First-principles data

Al (Fm-3m), Mn-O pair (Mn on Al's site and interstitial O), 108-site supercell, pair separation 3.41 Å, 2 common host neighbors, O coordinated by 4 Al; RPBE on rescaled r²SCAN geometries (remark: not checked against measurements; may not be converged with the k-mesh); binding energy (positive if they attract) -0.016 eV
the aqueous conversion of [Zr(C3H3O4)(OH)(H2O)4]²⁺ (pentagonal bipyramidal, singlet, ligand bound by 2 carboxyl O, protonated at carboxyl O) to [Zr(C3H3O4)(OH)(H2O)5]²⁺ (capped octahedral, singlet, ligand bound by 1 carboxyl O, protonated at carboxyl O), balanced by liquid water; ligand, in any protonation state: malonate; PBE0-D3(BJ)/SMD//B3LYP-D4 with no outer waters (remark: not checked against measurements); standard Gibbs energy change at 25 °C 10.7 kJ/mol
clean m-ZrO2(-111) surface with an adsorbed Rh_3 cluster, no reaction with the surface; PBEsol (remark: the same calculation in r2SCAN+rVV10 missed its lab check); energy of the heaped or upright form less the flat-lying form 0.07 eV
SiO2(101) (α-cristobalite, single SiOH: 4.9 nm⁻²), C atom (in a molecule with no bond to the surface; bonded to 3 H and N) of intact adsorbed HNEtMe, coverage = 0.61/nm2; PBEsol ΔSCF on r²SCAN+rVV10 geometries (remark: its lab check passed, but had no case like this; at best metastable, as a reacted form is lower); core-level C 1s binding energy (from the vacuum level of the adsorbate-free surface, calibrated to one measured line) 291.64 eV